## Au₃TaTe₄ (No. 215)
r2SCAN meta-GGA results
remark: without LO-TO splitting
highest optical phonon frequency at Γ: 191 cm⁻¹

## MoSi₂Zr (No. 11)
HSE06 hybrid DFT results
remark: without LO-TO splitting
highest optical phonon frequency at Γ: 449 cm⁻¹

## ordered In₀.₇₅Al₀.₂₅P₀.₇₅As₀.₂₅ (No. 160), keeping the In₃AlP₃Sb lattice
GGA-PBEsol results
remark: without LO-TO splitting
highest optical phonon frequency at Γ: 356 cm⁻¹

## AuBr₂ClNa₄ (No. 10)
GGA-PBEsol results
remark: without LO-TO splitting
highest optical phonon frequency at Γ: 210 cm⁻¹

## Cl₄In₂Zn (No. 12)
DFT-LDA results
remark: without LO-TO splitting
highest optical phonon frequency at Γ: 284 cm⁻¹

## NaMgAsO4 (I-4)
r2SCAN meta-GGA results
remark: without LO-TO splitting
highest optical phonon frequency at Γ: 851 cm⁻¹

## Al₂BaO₄ (No. 5), -3.6% strain along the [001] axis, no transverse cell relaxation
GGA-PBEsol results
remark: without LO-TO splitting
highest optical phonon frequency at Γ: 939 cm⁻¹

## CuKMgS₂ (No. 13)
PET-OMat-S+D3(BJ) (machine-learned potential) results
remark: without LO-TO splitting
highest optical phonon frequency at Γ: 417 cm⁻¹

## L12 Fe₃Pt
MACE-MPA-0 (machine-learned potential) results
remark: without LO-TO splitting
highest optical phonon frequency at Γ: 211 cm⁻¹

## HfSn2Se6 (C2/m), on the lattice of TiSn2Se6
rVV10 results
remark: without LO-TO splitting
highest optical phonon frequency at Γ: 221 cm⁻¹

## GaRhRuTa (No. 216)
DFT-LDA results
remark: without LO-TO splitting
highest optical phonon frequency at Γ: 192 cm⁻¹

## Na3InI2Cl4 (P-1), +1% biaxial strain in the (001) plane
HSE06 hybrid DFT results
remark: without LO-TO splitting
highest optical phonon frequency at Γ: 222 cm⁻¹